First-principles data

| formula | case | method | remark | result |
|---|---|---|---|---|
| interstitial H near the interface of amorphous Al2O3 on ZnO(11-20) | site in a-Al<sub>2</sub>O<sub>3</sub> at 4.2 Å from interface no. 2, bound to 1 O in the +1 state and to 1 Al in the -1 state | TASK | one site in one model; shallow levels aren't counted; includes a wider rearrangement of the stack | charge state stable throughout the band gap of ZnO 1 e |
| Zn_5 cluster on the clean GaAs(110) surface | lowest-lying isomer found, unreacted with the support | PBEsol | the same calculation in r2SCAN+rVV10 missed its lab check; the flat form isn't level | E<sub>b</sub>/n relative to isolated adatoms (positive = attractive) 0.03 eV; E<sub>form</sub> per atom (vs. bulk metal) 0.58 eV; E<sub>b</sub>/n relative to isolated gas-phase atoms (positive = bound) 1.00 eV; fragmentation energy, N → 3 + 2 atoms, both fragments adsorbed 0.04 eV |
| amorphous SiO2 with 4.1 OH per nm² | band of the rock of CH3 bonded to O (2 modes per cell) at the reacting site after the step O-H* + SiMe3(OMe) → O-SiMe2(OMe)* + CH4, 1.5 nm² cell | r2SCAN+rVV10 | not checked against measurements; one small patch, and a learned potential made the glass; the product may have lower forms | IR intensity per cell with the field normal to the surface 0.6 km/mol |
| an N vacancy near the interface of SiO2 on the polar faces of GaN | 1.3 Å into the GaN from interface 1, the Ga face, (0001), of GaN against SiO2 | HSE06 | one site in one model; a metastable level; the defect moves or rebonds away from this site; includes a wider rearrangement of the stack; a lower state of another sort isn't counted; its rebonding leaves an atom further out short of a bond; this method missed its lab check | (+3/+2) charge transition level above the VBM of GaN 2.05 eV |
| surface step H<sub>2</sub>O* + F* → HF* + OH* on an Rh(111) slab carrying 11.9 preadsorbed F atoms per nm² | supercell area of 1.01 nm² | rev-vdW-DF2 | this method missed its lab check on clean surfaces' barriers; the barrier may be too low, as DFT didn't follow the whole path | activation barrier from reactants adsorbed at infinite separation 0.86 eV |
| a-In-Ga-O (cation ratio In:Ga = 2:1) | O atom (bonded to 3 In and 1 Ga; 2.95 Å from the defect) at an O vacancy holding one H (charge -1; as H on metal; the missing O was bonded to 4 In; nearest metals In at 2.0 Å, In at 2.2 Å, In at 2.4 Å, In at 2.6 Å and Ga at 3.4 Å) | LAK on r2SCAN geometries | such values missed their lab check; a learned potential made the glass; it may ionize in a larger cell; metals trap two of the electrons, and in HSE06 such forms are almost never as stable as charge +1; includes a lasting rearrangement of the glass | electric quadrupole coupling constant C_Q of the O-17 nucleus 3.24 MHz |
| gallium(III) nitride | pair made of gallium-site manganese and nitrogen-site phosphorus, charge +1, spin 3/2, about Cs symmetry, nucleus: Ga with 4 N at 1.92 to 1.99 Å, 2.92 Å from the atom with the most spin | HSE06 | the isotropic part lacks core polarization | isotropic hf interaction constant a of ⁶⁹Ga 19.0 MHz; Ga-69 dipolar hyperfine constant A<sub>dip</sub> (A∥ = A<sub>iso</sub> + 2A_dip) 1.08 MHz |
| a-In-Ga-O (cation ratio In:Ga = 1:5) | O atom (bonded to 1 In and 2 Ga; 3.53 Å from the defect) at an O vacancy (charge 0; the missing O was bonded to 1 In and 2 Ga; nearest metals Ga at 1.5 Å, In at 1.8 Å, Ga at 2.3 Å, Ga at 3.2 Å and Ga at 3.4 Å) | HSE06 on r2SCAN geometries | such values missed their lab check; a learned potential made the glass | electric quadrupole coupling constant C_Q of the O-17 nucleus 5.85 MHz |
| bare Ag(111) substrate | ordered monolayer of the sulfonic acid C12H26O3S (R-SO3H → RSO3* + ½ H2, R = dodecyl), packing density 3.47 molecules/nm², 1 per supercell | optB88-vdW on rev-vdW-DF2 geometries | not checked against measurements; noisy by about 0.05 eV | bare-substrate work function 4.82 eV |
| o-phase Hf<sub>0.5</sub>Zr<sub>0.5</sub>O<sub>2</sub> with W(001) top and bottom electrodes and 6.0 added O per nm² | O atom (bonded to 2 W at 1.99 to 2.11 Å and 1 Hf at 2.04 Å; 2.9 Å from the defect's centre; 1.3 Å outside the electrode's outer plane that the polarization points away from) at N on O's site (1.3 Å outside the electrode's outer plane that the polarization points away from) in a stack | LAK ΔSCF on r2SCAN geometries | atoms' shifts narrowly missed their lab check; one small model of the interface; the stack has a lower, rebuilt form; the shift's zero is unsure by a few tenths of an eV | O 1s core-level shift vs. the average line 3–5.5 Å from the metal in pristine orthorhombic Hf<sub>0.5</sub>Zr<sub>0.5</sub>O<sub>2</sub> -0.66 eV |
| clean hexagonal La<sub>2</sub>O<sub>3</sub>(0001) | O atom (bonded to H and C, and to La of the surface; donating an H bond to O) of intact adsorbed acetylacetone (enol), adsorption density 0.83 nm⁻² | r2SCAN on r2SCAN+rVV10 geometries | at best metastable, as a reacted form is lower | Bader charge on O in the ground state -1.25 e |
| a-Ga-Zn-O (cation ratio Ga:Zn = 1:5) | O atom (bonded to 1 Ga and 2 Zn; to 1 Ga and 3 Zn without the defect; 2.82 Å from the defect) at an O vacancy holding two H (charge 0; as two H on metals; the missing O was bonded to 1 Ga and 3 Zn; nearest metals Ga at 1.8 Å, Zn at 2.0 Å, Zn at 2.7 Å, Zn at 2.8 Å and Zn at 3.1 Å) | LAK on r2SCAN geometries | such values missed their lab check; a learned potential made the glass | electric quadrupole coupling constant C_Q of the O-17 nucleus 2.01 MHz |